Simulation summary

Formula; Space group; System; Functional; Remark; E_f [eV]
AgCs₂As; Cmcm; Cuᵢ×, relative to the pure elements, supercell of 32 atoms; r2SCAN+D4; doubtful; 1.98
MoW₄Ta; P2₁/m; W_Ta×, relative to the pure elements, supercell of 24 atoms; MACE-MPA-0 (machine-learned potential); -; 0.42
Cs3KAg2Sb2; Pm; neutral Sb-on-Ag antisite, 32-atom cell, from the pure elements; r2SCAN+D3(BJ)-ATM; -; 0.18
PtCaSr; F-43m; Sr_Ca×, relative to the pure elements, supercell of 48 atoms; DFT-r2SCAN; -; 0.06
Sr3Mg9Zn2; Immm; neutral Mg-on-Zn antisite, 42-atom cell, from the pure elements; DFT-HSE06; doubtful: it includes the strain energy of another functional's geometry; 0.28
Al₃Cu₇Ca₂; P2/m; V_Ca×, relative to the pure elements, supercell of 24 atoms; r2SCAN-L; doubtful: it includes the strain energy of another functional's geometry; 2.82
SnAg₂Se₃; Fdd2; V_Ag× (site 2 of 3), relative to the pure elements, supercell of 24 atoms; PET-OMat-S (machine-learned potential); -; 0.68
W3MoGeSi7; Imm2; neutral W-on-Si antisite (site 1 of 5), 36-atom cell, from the pure elements; DFT-r2SCAN; -; 3.99
WO₃ (tungsten trioxide); P6₃/mcm; V_O× (next to 1 W), 24-atom supercell, O-rich conditions; DFT-r2SCAN; -; 4.84
L21 GaNi₂Sc; -; Ni_Sc×, relative to the pure elements, supercell of 32 atoms; DFT-PBEsol; -; 1.55
Ca2MgNi4Sb3; P-4m2; neutral Ni-on-Sb antisite (4-fold site), 30-atom cell, from the pure elements; MACE-MPA-0 (machine-learned potential); -; 2.13
CuSc₄Mg₃; P4/mmm; V_Mg× (12-fold site), relative to the pure elements, supercell of 32 atoms; DFT-PBEsol; -; 1.84
Sc₁₀As₃Se₃; P31m; V_Sc× (5-fold site), relative to the pure elements, supercell of 48 atoms; DFT-PBEsol; -; 1.65
ScSb (scandium antimonide); P6₃/mmc; Arᵢ×, 32-atom supercell, Sb-rich conditions; OFR2; doubtful: it includes the strain energy of another functional's geometry; 6.09
CsB3H8; Cmcm; neutral Cs vacancy, 72-atom cell, from the pure elements; DFT-PBEsol; -; 5.36
InPdTi₂; P4/mmm; V_Pd×, relative to the pure elements, supercell of 32 atoms; DFT-r2SCAN; -; 2.65
NiTiGe; P31m; V_Ge× (next to 3 Ni and 6 Ti), relative to the pure elements, supercell of 27 atoms; DFT-r2SCAN; -; 3.48
Y₂PTe; R-3m; V_P×, relative to the pure elements, supercell of 28 atoms; r2SCAN+SOC; doubtful: it includes the strain energy of another functional's geometry; 4.63
NiFeHf₆; C2/m; Hᵢ×, relative to the pure elements, supercell of 32 atoms; r2SCAN+rVV10; -; -0.71
V₇Ge; I4/mmm; Vac_V× (site 1 of 3), 32-atom supercell, Ge-rich conditions; DFT-PBEsol; -; 1.65
CuGa4AlTe8; P-42m; neutral Cu-on-Ga antisite, 28-atom cell, from the pure elements; PET-OMAD-S+D3(BJ) (machine-learned potential); -; 1.02
IrCuZn6; Pmm2; neutral Ir-on-Zn antisite (site 3 of 4), 32-atom cell, from the pure elements; vdW-DF3-opt2; doubtful: it includes the strain energy of another functional's geometry; 0.13
ScGe; Pnma; neutral Ge interstitial, 32-atom cell, Sc-rich; SevenNet-l3i5 (machine-learned potential); -; 3.96
Ga₆P₄AsSb; Pm; P_Ga× (site 1 of 6), relative to the pure elements, supercell of 24 atoms; DFT (LDA); doubtful: it includes the strain energy of another functional's geometry; 2.24
ZnLa₃O₆; Cmc2₁; V_La× (site 1 of 2), relative to the pure elements, supercell of 40 atoms; DFT-HSE06; doubtful: it includes the strain energy of another functional's geometry; 13.72
In₄Ba₉; P-1; V_Ba× (3-fold site), 26-atom supercell, In-rich conditions; AM05; doubtful: it includes the strain energy of another functional's geometry; 1.09
SnZn₂Mg₃; P4/mmm; V_Zn×, relative to the pure elements, supercell of 54 atoms; BLYP; doubtful: it includes the strain energy of another functional's geometry; 0.04
ordered ZnS₀.₅Te₀.₅; Cm; V_Zn× (site 5 of 6), relative to the pure elements, supercell of 36 atoms; DFT (LDA); doubtful: it includes the strain energy of another functional's geometry; 2.87
ZnCd₂Te₃; P1; V_Zn×, relative to the pure elements, supercell of 36 atoms; PET-OMAD-S (machine-learned potential); -; 1.99
FeRuSr₂O₆; C2/m; V_Fe×, relative to the pure elements, supercell of 40 atoms; GAM; doubtful: it includes the strain energy of another functional's geometry; 4.30
Al₂ZnAu₄La; R-3m; Al_Au× (4-fold site), relative to the pure elements, supercell of 32 atoms; DFT-HSE06; doubtful: it includes the strain energy of another functional's geometry; 0.73
RuBa₂H₆; Fm-3m; V_Ba×, relative to the pure elements, supercell of 36 atoms; SCAN+rVV10; -; 6.30